DFT results

Task: estimate the r²SCAN+rVV10 result for a (110) slab of BPH4 (No. 19).
Answer: surface energy γ 0.10 J m-2